Bi2AcK3S6 [C2/m] by hybrid DFT (HSE06) => calculated lowest direct bandgap 3.09 eV, calculated band gap including spin-orbit coupling 2.39 eV, calculated Eg^dir (with SOC) 2.39 eV
ZnCoFe2C [C2/m] by DFT (r2SCAN) => average volume of iron atoms by Bader partitioning 10.9 Å^3, average volume of cobalt atoms by Bader partitioning 11.2 Å^3, average volume of zinc atoms by Bader partitioning 13.4 Å^3, average volume of carbon atoms by Bader partitioning 8.8 Å^3
V12RuGe3 [Pmmm] by DFT (r2SCAN) => vanadium 3d density of states at the Fermi energy per eV per vanadium atom 1.05, ruthenium 4d density of states at the Fermi energy per eV per ruthenium atom 0.33, germanium 4s density of states at the Fermi energy per eV per germanium atom 0.013, germanium 4p density of states at the Fermi energy per eV per germanium atom 0.12
VCrSr2O6 [Fm-3m] by r2SCAN+U => E_hull 50 meV/atom, mass density 5.49 g cm⁻³
NiCo5Mn6 [Immm] by DFT (r2SCAN) => ΔEf -0.16 eV/atom
SnGaPd4Sc2 [R-3m] by DFT (r2SCAN) => average Sc Bader charge 1.63 e, average Pd Bader charge -0.91 e, average Ga Bader charge 0.24 e, average Sn Bader charge 0.13 e
Ba2LaBiO6 [I4/m] by DFT (r2SCAN) => ab-plane hole mass 1.7 mₑ, m*h,∥c 2.2 mₑ
InBa2SbSe5 [Cmc21] by r2SCAN+rVV10 => effective hole mass parallel to a 0.43 mₑ, m*h,∥c 0.59 mₑ, hole effective mass along b 2.5 mₑ